First-principles data

Q: What does r²SCAN give for a (311)-oriented surface of calcium gallate (CaGa2O4) in Fd-3m, no. 227?
A: The surface energy γ is 0.93 J m-2.

Q: What does r²SCAN give for a (411)-oriented surface of Sr12Nd4O15 in Im-3m, no. 229?
A: The surface energy γ is 0.68 J m-2.

Task: estimate the r2SCAN+rVV10 result for a (10-1)-oriented surface of Sn(C2H6)(HF)2F2·2H2O in P1, no. 1 (remark: perhaps lowered by a distortion).
Answer: surface energy γ 0.21 J m-2

Q: What does r2SCAN+rVV10 give for a (20-3)-oriented surface of Te3Se in C2/m, no. 12?
A: The surface energy γ is 0.28 J m-2.

Q: What does r²SCAN give for a (20-21)-oriented surface of Zr2BAs in P6_3/mmc, no. 194?
A: The surface energy γ is 1.79 J m-2.

Task: estimate the r2SCAN+rVV10 result for the (110) surface of Hg2PoSe in P2/m.
Answer: surface energy γ 0.25 J m-2

Q: What does r²SCAN give for a (100)-oriented surface of ScHf3N4 in Pm-3m, no. 221?
A: The surface energy γ is 1.62 J m-2.

Task: estimate the PBEsol result for the (20-21) surface of Ni6Si2B in P-62m (no spin).
Answer: surface energy γ 2.34 J m-2

Task: estimate the r²SCAN result for a (0001)-oriented surface of Y2Cu3Zn14 in R-3m, no. 166 (alt. termination).
Answer: surface energy γ 1.39 J m-2

Task: estimate the r²SCAN result for a (011)-oriented surface of HfWRe2N6 in Cmcm, no. 63.
Answer: surface energy γ 2.65 J m-2

Q: What does r²SCAN give for a (110)-oriented surface of Ge3Te5S in Cc, no. 9?
A: The surface energy γ is 0.11 J m-2.

Q: What does r²SCAN give for the (102) surface of AgMgBeAlTe4 in I-4?
A: The surface energy γ is 0.36 J m-2.